Ba2ScTaO6 (Pmm2) by DFT (PBEsol) (remark: doubtful) → effective mass of electrons 0.47 mₑ
La2NiTi3O10 (I-4m2) by DFT (PBE) → electronic density of states near the Fermi level (within about 0.4 eV) 0.155 states/eV per atom
orthorhombic Ca3CdO4 (Cmmm) by PET-OMAD-S (machine-learned potential) → lowest zone-center optical phonon frequency (negative if imaginary) 105.3 cm⁻¹
trigonal ZrNb2N3 (P-3m1), pressurized to 4 GPa by DFT (PBEsol) → cell parameter a 3.124 Å, length of lattice vector c 7.630 Å, density 8.215 g/cm3, mean nearest-neighbor separation 2.199 Å, shortest Nb–neighbor distance in the first coordination shell 2.190 Å, maximum first-shell Nb–neighbour separation r_max 2.191 Å
InAl2N2As (I-4m2) by SCAN → electronic density of states near the Fermi level (within about 0.2 eV) 0.144 states/eV per atom
orthorhombic Cd3BeS2Se2 (Cmm2) by DFT (PBEsol) → volume 23 A^3/atom
orthorhombic potassium trisulfide (Cmc2_1), +1.5% biaxial strain parallel to (001) by HSE06@PBE → theoretical E_g (direct) 2.392 eV
orthorhombic CdSn5O6 (Pmm2), (001)-plane biaxial strain: -4.5%, cell clamped out of plane by DFT-LDA → electronic density of states near the Fermi level (within about 0.4 eV) 0.133 states/eV per atom, total energy per atom referenced to zero strain 42.36 meV atom⁻¹, mean in-plane normal stress in the tension-positive convention -10.69 GPa
orthorhombic BaPbTi2O6 (Pmm2), [001] axis strained by +2%, remaining dimensions unchanged by DFT (PBEsol) → theoretical band gap E_g 2.1 eV
tetragonal LaLuAl2O6 (P4/mmm) by SevenNet-0 (machine-learned potential) → volume 10 A^3/atom
SrPbTi2O6 (I4mm), on the lattice of BaSrTi2O6 by rev-vdW-DF2 (remark: doubtful) → harmonic mean of the directional hole effective masses 1.435 mₑ
rhombohedral zinc dichloride (R-3m) by r2SCAN+rVV10 → elastic modulus C33 28.19 GPa, elastic modulus C44 6.55 GPa, VRH Poisson's ratio 0.286
hexagonal RhCo (P-6m2), (0001)-plane biaxial strain: +2%, cell clamped out of plane by DFT-LDA → electronic density of states near the Fermi level (within about 0.2 eV) 1.575 states/eV per atom, avg. Fermi velocity v_F 2.845 10⁵ m/s, spin polarization around the Fermi energy 16.53 %, largest single-site spin moment (m_max) 1.602 Bohr magnetons, total energy per atom referenced to zero strain 17.53 meV atom⁻¹, mean in-plane normal stress in the tension-positive convention 11.44 GPa
tetragonal Ba2CoS2Br2 (I4/mmm), collinear AFM, moments changing sign from one (110) plane to the next by DFT (PBE) → electronic density of states near the Fermi level (within about 0.4 eV) 0.452 states/eV per atom, largest single-site spin moment (m_max) 1.997 Bohr magnetons, energy relative to the ferromagnetically initialized state -21.80 meV per Co atom
rhombohedral graphite (carbon) (R-3m), +1% biaxial strain parallel to (0001) by rev-vdW-DF2 (remark: without LO-TO splitting) → highest phonon wavenumber at q = 0 (without LO–TO splitting) 1497 cm⁻¹ [expt.: unstrained C (diamond, Fd-3m): highest zone-centre phonon = 1332 cm⁻¹ (single crystal, Raman)]
GaB3PSb2As (Pm) by PET-OMat-S (machine-learned potential) → formation energy from the elements 0.2 eV atom⁻¹